Computed values

r2SCAN run on β-quartz SiO₂(101̄1) slab, top layer O, then Si, from the bulk band edges finished: electron affinity χ = 1.84 eV; vs expt.: SiO2 (amorphous): electron affinity 0.9 eV (298 K)
r2SCAN run on CuZrF6 in P-1, (111) surface, ending in F over 2 F finished: atom-projected moment m of the Cu atoms closest to the surface = 0.80 Bohr magnetons
r2SCAN run on ZrNb3(PO4)6 in R3, (10-14) surface, ending in O over 3 O, from the bulk band edges finished: electron affinity χ = 6.27 eV
r2SCAN run on Ca₃Ge₄ in P6₃/m, small electron polaron (remark: no self-trapped carrier was found) finished: energy gain upon self-trapping = 0.00 eV
HSE06 run on Cd₂GeAs₄(101) slab in Pnma, top layer 2 Cd, then As, from the bulk band edges finished: electron affinity χ = 3.91 eV
r2SCAN run on Mg(NO3)2 in Pa-3, (100) surface, ending in O over NO finished: specific surface energy = 0.40 J/m2
HSE06 run on SrBr2 in Pnma, (101) surface, ending in half a plane of Br over Sr, from the bulk band edges finished: VBM depth below vacuum = 8.23 eV
HSE06 run on α-quartz GeO₂ in P3₁21, vacancy–nitrogen complex (Vac_O–N_O) (remark: N_O–v_O(-1) has rearranged away from the named sites) finished: net spin magnetic moment ms at defect charge -1 = 0 Bohr magnetons
r2SCAN+U run on GdFeO3-type YVO₃, neutral oxygen vacancy defect (Va_O), Wyckoff 8d, x = 0.19, y = 0.56, z = 0.69, oxygen-rich growth finished: defect formation enthalpy ΔHf = 6.39 eV
r2SCAN+rVV10 with HSE06 band edges run on ordered Hf₀.₇₅Zr₀.₂₅S₂ in R3̄m, aluminum atom occupying a hafnium lattice site (Al_Hf), under the most favorable growth conditions for the defect (remark: further charges may be stable) finished: formation energy at the VBM for charge state +1 = 1.52 eV, formation energy at the VBM for charge state -1 = 1.92 eV
r2SCAN+rVV10 with HSE06 band edges run on Rb₂PtCl₆ in Fm3̄m, hydrogen interstitial (Hᵢ) finished: (0/1+) donor level above the valence band = 1.36 eV, (0/1+) donor level below the conduction band = 1.79 eV
r2SCAN+U+rVV10 run on KMo₂O₂Cl₇(110) slab in C2/c, top layer O (out of OCl), then Cl (out of OCl) and Mo, from the bulk band edges finished: VBM depth below vacuum = 7.47 eV
DD-RSH-CAM run on BaSi₂O₂N₂ in Pbcn, potassium atom occupying a barium lattice site (K_Ba) (remark: further charges may be stable) finished: (1−/0) acceptor level above the valence band = 1.21 eV, (1−/0) acceptor level below the conduction band = 4.58 eV
r2SCAN run on corundum-type Mg₄Nb₂O₉(101̄1) slab, top layer O (out of 3 O), then Mg (out of Mg₂Nb), O (out of 3 O), 2 O (out of 3 O), MgNb (out of Mg₂Nb), 2 O (out of 3 O) and Mg₂Nb finished: theoretical forbidden gap width at the crystal surface = 3.48 eV
r2SCAN with HSE06 band edges run on SrMgP₃O₂N₅ in P2₁/c, fluorine atom occupying an oxygen lattice site (F_O), 4e (0.28, 0.55, 0.45) (remark: further charges may be stable) finished: (1−/1+) transition level above the valence band = 2.90 eV, (1−/1+) transition level below the conduction band = 2.71 eV
HSE06 run on chalcopyrite GaAs₀.₅P₀.₅, carbon atom occupying an arsenic lattice site (C_As) finished: (1−/0) acceptor level above the valence band = 0.04 eV, (1−/0) acceptor level below the conduction band = 2.02 eV
r2SCAN+rVV10 with HSE06 band edges run on ordered W₀.₅Mo₀.₅S₂ in Amm2, nitrogen atom occupying a sulfur lattice site (N_S), 4e site at (0.5, 0.12, 0.83), most favorable growth conditions for the defect finished: formation energy at the VBM for charge state 0 = 1.63 eV, formation energy at the VBM for charge state -1 = 1.73 eV
r2SCAN+rVV10 on a learned potential's paths run on defect chalcopyrite ZnIn₂Te₄, Vac_Zn migration, ion charge: 2, path: the easiest that leads in all three directions finished: migration energy for three-dimensional diffusion = 1.62 eV
r2SCAN with HSE06 band edges run on Li₂W₂O₇ in P1̄, oxygen interstitial (Oᵢ) finished: number of unpaired electrons in the +2 charge state = 2, number of unpaired electrons in the +1 charge state = 1, number of unpaired electrons in the 0 charge state = 0.00, number of unpaired electrons in the -2 charge state = 0.00
r2SCAN with HSE06 band edges run on ordered Mg₀.₅Zn₀.₅O in P3m1, zinc on the magnesium site (Zn_Mg), under the most favorable growth conditions for the defect (remark: Its formation energy is below zero at every Fermi level, so either the crystal takes up this defect in bulk, or a competing phase that would limit it isn't listed) finished: formation energy (EF = Eg/2) = -0.13 eV
r2SCAN run on BaCuN(110) slab in C2/c, top layer N, then Ba and, on the other side, top layer BaCuN, then Cu finished: mean E_surf = 0.93 J/m2, mean surface stress (fxx + fyy)/2 (tension positive) = 0.3 N/m
r2SCAN with HSE06 band edges run on BaCu2Se2 in Pnma, interstitial Cu, in the growth that favours it most finished: formation energy at the VBM for charge state +1 = 0.60 eV, formation energy at the VBM for charge state 0 = 2.18 eV, formation energy at the VBM for charge state -1 = 3.87 eV
r2SCAN run on B2 ScRh(100) slab in Pm3̄m, top layer half a layer of Sc, then Rh finished: tensile surface stress τ averaged over in-plane directions = 4.2 N/m
r2SCAN run on Sn₃(PO₄)₂(102̄) slab in P2₁/c, top layer O, then O and 2 Sn, from the bulk band edges finished: VBM depth below vacuum = 6.35 eV
r2SCAN run on Gd₁.₅Y₀.₅Ti₂O₇ in Fd3̄m, random mixed crystal finished: E_f = -3.60 eV atom⁻¹
r2SCAN+rVV10 with HSE06 band edges run on AgIn₂PSe₂ in I4̄m2, silver vacancy defect (Vac_Ag), under the most favorable growth conditions for the defect finished: formation energy (EF = Eg/2) = 0.58 eV
r2SCAN+rVV10 with HSE06 band edges run on MgHg₂S₃ in Imm2, nitrogen atom occupying a sulfur lattice site (N_S), on the 2b lattice site at 0, 0.5, 0.27 (remark: further charges may be stable) finished: number of unpaired electrons in the +3 charge state = 2, number of unpaired electrons in the +2 charge state = 1, number of unpaired electrons in the -1 charge state = 0.00
r2SCAN run on K2MoO3S in C2/m, (100) surface, ending in K over O finished: specific surface energy = 0.36 J/m2
r2SCAN+rVV10 run on GaSiSe(0001) slab in R3̄m, top layer Se, then Ga, from the bulk band edges finished: VBM depth below vacuum = 5.14 eV
r2SCAN run on Ba₃Al₅(101̄1) slab in P6₃/mmc, top layer Ba, then Al and, on the other side, top layer Ba, then Ba and Al finished: mean E_surf = 0.68 J/m2, mean surface stress (fxx + fyy)/2 (tension positive) = 0.6 N/m
r2SCAN+rVV10 run on Ag₂BiTe₃ in P2₁/m finished: E_f = -0.03 eV atom⁻¹
r2SCAN with HSE06 band edges run on Ba2GaNbO6 in Fm-3m, Ba vacancy finished: number of unpaired electrons in the +2 charge state = 0.00, number of unpaired electrons in the -1 charge state = 1, number of unpaired electrons in the -2 charge state = 0.00